Computed values

According to PBE+D3(BJ), ordered GaSe0.25S0.75 [P3m1, trigonal] (-0.75% biaxial strain in the (0001) plane) has a mean atomic volume of 22.2 Å³/atom. At the rev-vdW-DF2 level, CdI2-type HfSe2 (+2.4% shear strain between [11-20] and [0001]) shows a lowest zone-center optical phonon frequency (negative if imaginary) of 99.69 cm⁻¹. According to PBE+D3(BJ), NaBH8O7 [P-1, triclinic] (-2% biaxial strain in the (001) plane) has a d_max from H to its first coordination shell of 1.005 Å and a relative change in the (001) interplanar spacing of 1.851 %. At the GGA-PBE level, ordered Si0.625Ge0.375 [P-43m, cubic] (-2.4% biaxial strain in the (111) plane) shows an energy relative to the unstrained structure of 15.40 meV atom⁻¹ and a mean in-plane stress σ∥ (positive = tensile) of -4.971 GPa. According to LDA, the Mn-Ir-Pt compound Mn6IrPt [P-6m2, hexagonal] has an electronic density of states at the Fermi level N(EF) of 0.722 states/eV per atom. According to SevenNet-l3i5 (machine-learned potential), NbWO5 [Amm2] has a mean atomic volume of 14.4 Å³/atom. According to GGA-PBE, Ba2Ge (barium germanide) [Pnma, orthorhombic] (-1% uniaxial strain along [100]) has an energy relative to the unstrained structure of 0.301 meV atom⁻¹ and a uniaxial stress (+ tensile, − compressive) of -0.228 GPa. At the rev-vdW-DF2 level, the In-Ag-Zn compound In2AgZn [Fm-3m, cubic] shows a mean density of states in a window of roughly ±0.2 eV centred on EF of 0.397 states/eV per atom, an avg. Fermi velocity vF of 13.98 10⁵ m/s, a C11 of 43.83 GPa, a C12 of 50.48 GPa and a C44 of 5.12 GPa. According to GGA-PBE, Sc2InAl2N5 (scandium indium aluminum nitride) [C2/m, monoclinic] has a harmonic average of the effective mass of holes over crystal directions of 0.508 m_0. At the GGA-PBEsol level, Zr2SnSiO8 [Pmmm] shows an E_f of -2.72 eV atom⁻¹. At the MACE-MPA-0+D3(BJ) (machine-learned potential) level, YScInN3 (yttrium scandium indium nitride) [Imm2, orthorhombic] shows a shear modulus (VRH average) of 115.0 GPa, a Young's modulus (Voigt–Reuss–Hill average) of 285.3 GPa, a Poisson's ratio from the Hill-averaged bulk and shear moduli of 0.241, a longitudinal wave velocity of the polycrystalline aggregate of 7.311 km/s, an isotropic aggregate VS of 4.271 km/s and an elastic Debye temperature θD of 603.4 K. According to SevenNet-l3i5 (machine-learned potential), WMoCrN3 [R32] has a C44 of 102.1 GPa, a Poisson's ratio from the Hill-averaged bulk and shear moduli of 0.315, a longitudinal wave velocity of the polycrystalline aggregate of 6.782 km/s, an isotropic aggregate VS of 3.522 km/s and an elastic Debye temperature θD of 550.2 K.